Calculated properties

Calculations on PtCu (P-6m2) (in the unit cell of AlCu) with DFT (PBEsol) yield a resistivity times mean free path, ρλ (along c) of 18.25 10⁻¹⁶ Ω m².

With DFT (PBEsol), we obtain for SrGa4 (I4/mmm) a resistivity times mean free path, ρλ (along c) of 45.32 10⁻¹⁶ Ω m².

Calculations on Ti2Cd (I4/mmm) (+1.6% biaxial strain in the (001) plane, other dimensions held) with DFT (PBEsol) yield a resistivity times mean free path, ρλ (along c) of 24.52 10⁻¹⁶ Ω m², an energy relative to the unstrained cell of 6.443 meV/atom and a mean in-plane stress, positive in tension of 3.524 GPa.

With DFT (PBEsol), we obtain for Ru5Rh (R32) a resistivity times mean free path, ρλ (along c) of 4.371 10⁻¹⁶ Ω m².

With DFT (PBEsol), we obtain for ZrTiC2 (P4/mmm) (1 + 1 superlattice) a resistivity times mean free path, ρλ (along c) of 24.62 10⁻¹⁶ Ω m².

With DFT (PBEsol), we obtain for NiCuAl (I4mm) a resistivity times mean free path, ρλ (along c) of 7.762 10⁻¹⁶ Ω m².

Calculations on LaRu2Si2 (I4/mmm) with DFT (PBEsol) yield a resistivity times mean free path, ρλ (along c) of 9.078 10⁻¹⁶ Ω m².

Calculations on LaCo2B2 (I4/mmm) (+3% axial strain in the [001] direction) with DFT (PBEsol) yield a resistivity times mean free path, ρλ (along c) of 11.31 10⁻¹⁶ Ω m², an energy relative to the unstrained cell of 5.624 meV/atom and a uniaxial stress, positive in tension of 4.621 GPa.

Calculations on AlB2-type titanium diboride with DFT (r2SCAN) yield a resistivity times mean free path, ρλ (along c) of 27.63 10⁻¹⁶ Ω m².

Calculations on AlB2-type HfB2 (P6/mmm) with DFT (PBEsol) yield a resistivity times mean free path, ρλ (along c) of 24.08 10⁻¹⁶ Ω m².

Calculations on TaHf2C3 (P-3m1) (in the unit cell of TaNb2C3) with DFT (r2SCAN) yield a resistivity times mean free path, ρλ (along c) of 13.76 10⁻¹⁶ Ω m².

Calculations on Zr2Mo2CN (I-4m2) with DFT (r2SCAN) yield a resistivity times mean free path, ρλ (along c) of 32.35 10⁻¹⁶ Ω m², a Poisson's ratio (Hill average) of 0.318, a longitudinal speed of sound in a polycrystal of 5.965 km/s, a transverse speed of sound in a polycrystal of 3.082 km/s and an elastic Debye temperature of 422.1 K.